Simulation summary

| Formula | Symmetry | Case | Method | Electron affinity [eV] |
|---|---|---|---|---|
| SnCaSr2Te4(001) surface | P2/m, No. 10 | half a plane of SrSn termination above 2 Te, from the bulk band edges | r²SCAN+rVV10 | 1.45 |
| Tl2AlF5 | Cmcm | (110) surface, ending in half a plane of Tl over 2 F, from the bulk band edges | HSE06 | 1.81 |
| Hg4MgTe5(001) surface | I-4m2, No. 119 | half a plane of Hg termination above Te, Hg, Te, Hg, Te and Hg, from the bulk band edges | r²SCAN+rVV10 | 4.90 |
| Mg4Te3S(110) surface | Pmn21, No. 31 | Te termination above Mg and Te, from the bulk band edges | HSE06 | 3.18 |